Simulation summary

- Na3PaS6Sn2 [C2/m]: r2SCAN + spin-orbit coupling SOC-induced valence-band spin splitting 0.00 meV, VB spin-splitting coefficient α 0.00 eV Å, CB spin splitting 0.00 meV, conduction-band spin-splitting coefficient α 0.00 eV Å
- As2Cs3F9 [P-3m1]: r2SCAN + spin-orbit coupling SOC-induced valence-band spin splitting 0.00 meV, VB spin-splitting coefficient α 0.00 eV Å, CB spin splitting 0.00 meV, conduction-band spin-splitting coefficient α 0.00 eV Å
- C14H18Ag2I4N2 [P-1]: r2SCAN + spin-orbit coupling SOC-induced valence-band spin splitting 0.00 meV, VB spin-splitting coefficient α 0.00 eV Å, CB spin splitting 0.00 meV, conduction-band spin-splitting coefficient α 0.00 eV Å
- Al2Ca3P4 [C2/c]: r2SCAN + spin-orbit coupling SOC-induced valence-band spin splitting 0.00 meV, VB spin-splitting coefficient α 0.00 eV Å, CB spin splitting 0.00 meV, conduction-band spin-splitting coefficient α 0.00 eV Å
- BaGeLi2S3Se [Cm]: r2SCAN + spin-orbit coupling SOC-induced valence-band spin splitting 0.00 meV, VB spin-splitting coefficient α 0.13 eV Å, CB spin splitting 0.00 meV
- SrPbSn2Br8 [P2/m]: r2SCAN + spin-orbit coupling SOC-induced valence-band spin splitting 0.00 meV, VB spin-splitting coefficient α 0.00 eV Å, CB spin splitting 0.00 meV, conduction-band spin-splitting coefficient α 0.00 eV Å
- C18H16N6 [P2_1/c]: r2SCAN + spin-orbit coupling SOC-induced valence-band spin splitting 0.00 meV, VB spin-splitting coefficient α 0.00 eV Å, CB spin splitting 0.00 meV, conduction-band spin-splitting coefficient α 0.00 eV Å
- I4K2MoO14 [C2/c]: r2SCAN + spin-orbit coupling SOC-induced valence-band spin splitting 0.00 meV, VB spin-splitting coefficient α 0.00 eV Å, CB spin splitting 0.00 meV, conduction-band spin-splitting coefficient α 0.00 eV Å
- P2S6ScTl [Fdd2]: r2SCAN + spin-orbit coupling SOC-induced valence-band spin splitting 10 meV, CB spin splitting 5 meV
- K4P2S8Sr [Ibam]: r2SCAN + spin-orbit coupling SOC-induced valence-band spin splitting 0.00 meV, VB spin-splitting coefficient α 0.00 eV Å, CB spin splitting 0.00 meV, conduction-band spin-splitting coefficient α 0.00 eV Å
- CsF6RbZr [P-31c]: r2SCAN + spin-orbit coupling SOC-induced valence-band spin splitting 0.00 meV, VB spin-splitting coefficient α 0.00 eV Å, CB spin splitting 0.00 meV, conduction-band spin-splitting coefficient α 0.00 eV Å
- CuS3ScSn [Cmc2_1]: r2SCAN + spin-orbit coupling SOC-induced valence-band spin splitting 0.00 meV, VB spin-splitting coefficient α 0.07 eV Å, CB spin splitting 0.00 meV
- Cl8Pb3Rb2 [C2/m]: r2SCAN + spin-orbit coupling SOC-induced valence-band spin splitting 0.00 meV, VB spin-splitting coefficient α 0.00 eV Å, CB spin splitting 0.00 meV, conduction-band spin-splitting coefficient α 0.00 eV Å
- C6H7NO3 [P2_1/m]: r2SCAN + spin-orbit coupling SOC-induced valence-band spin splitting 0.00 meV, VB spin-splitting coefficient α 0.00 eV Å, CB spin splitting 0.00 meV, conduction-band spin-splitting coefficient α 0.00 eV Å
- F8O5Sb6 [P1]: r2SCAN + spin-orbit coupling SOC-induced valence-band spin splitting 0.00 meV, CB spin splitting 32 meV, conduction-band spin-splitting coefficient α 0.20 eV Å
- Na3HO [P21/m]: r2SCAN + spin-orbit coupling SOC-induced valence-band spin splitting 0.00 meV, VB spin-splitting coefficient α 0.00 eV Å, CB spin splitting 0.00 meV, conduction-band spin-splitting coefficient α 0.00 eV Å
- CaF6HgTl2 [P-1]: r2SCAN + spin-orbit coupling SOC-induced valence-band spin splitting 0.00 meV, VB spin-splitting coefficient α 0.00 eV Å, CB spin splitting 0.00 meV, conduction-band spin-splitting coefficient α 0.00 eV Å
- C8H8FNO2 [P21/c]: r2SCAN + spin-orbit coupling SOC-induced valence-band spin splitting 0.00 meV, VB spin-splitting coefficient α 0.00 eV Å, CB spin splitting 0.00 meV, conduction-band spin-splitting coefficient α 0.00 eV Å
- bulk Janus 3R-MoSSe: r2SCAN + spin-orbit coupling SOC-induced valence-band spin splitting 0.00 meV, CB spin splitting 32 meV
- C14H6Ag2N2O10U [P-1]: r2SCAN + spin-orbit coupling SOC-induced valence-band spin splitting 0.00 meV, VB spin-splitting coefficient α 0.00 eV Å, CB spin splitting 0.00 meV, conduction-band spin-splitting coefficient α 0.00 eV Å
- Nb2Se4Si [P2_1/c]: r2SCAN + spin-orbit coupling SOC-induced valence-band spin splitting 0.00 meV, VB spin-splitting coefficient α 0.00 eV Å, CB spin splitting 0.00 meV, conduction-band spin-splitting coefficient α 0.00 eV Å
- Au2Te3Ti [C2/m]: r2SCAN + spin-orbit coupling SOC-induced valence-band spin splitting 0.00 meV, VB spin-splitting coefficient α 0.00 eV Å, CB spin splitting 0.00 meV, conduction-band spin-splitting coefficient α 0.00 eV Å
- CsGeO5Pa [C2/c]: r2SCAN + spin-orbit coupling SOC-induced valence-band spin splitting 0.00 meV, VB spin-splitting coefficient α 0.00 eV Å, CB spin splitting 0.00 meV, conduction-band spin-splitting coefficient α 0.00 eV Å
- C22H34O4 [P-1]: r2SCAN + spin-orbit coupling SOC-induced valence-band spin splitting 0.00 meV, VB spin-splitting coefficient α 0.00 eV Å, CB spin splitting 0.00 meV, conduction-band spin-splitting coefficient α 0.00 eV Å
- Sr8ON4 [F-43m]: r2SCAN + spin-orbit coupling SOC-induced valence-band spin splitting 0.00 meV, CB spin splitting 0.00 meV
- Bi2Te2Se [P21/m]: r2SCAN + spin-orbit coupling SOC-induced valence-band spin splitting 0.00 meV, VB spin-splitting coefficient α 0.00 eV Å, CB spin splitting 0.00 meV, conduction-band spin-splitting coefficient α 0.00 eV Å
- RbF·2H2O [Pmc2_1]: r2SCAN + spin-orbit coupling SOC-induced valence-band spin splitting 0.00 meV, CB spin splitting 0.00 meV
- wurtzstannite Cu2GeS4Zn: r2SCAN + spin-orbit coupling SOC-induced valence-band spin splitting 1 meV, CB spin splitting 0.00 meV, conduction-band spin-splitting coefficient α 0.05 eV Å
- GeO5ScY [C2/c]: r2SCAN + spin-orbit coupling SOC-induced valence-band spin splitting 0.00 meV, VB spin-splitting coefficient α 0.00 eV Å, CB spin splitting 0.00 meV, conduction-band spin-splitting coefficient α 0.00 eV Å
- Cs2O8PdS2 [P-1]: r2SCAN + spin-orbit coupling SOC-induced valence-band spin splitting 0.00 meV, VB spin-splitting coefficient α 0.00 eV Å, CB spin splitting 0.00 meV, conduction-band spin-splitting coefficient α 0.00 eV Å
- Ba2CeCdS5 [Cmc21]: r2SCAN + spin-orbit coupling SOC-induced valence-band spin splitting 0.00 meV, CB spin splitting 2 meV
- C12H9CdCl2N3 [P-1]: r2SCAN + spin-orbit coupling SOC-induced valence-band spin splitting 0.00 meV, VB spin-splitting coefficient α 0.00 eV Å, CB spin splitting 0.00 meV, conduction-band spin-splitting coefficient α 0.00 eV Å